DFT results

r²SCAN predicts that Y7In2CN4 (P-3m1) has a net spin moment of 0.00 μB per atom.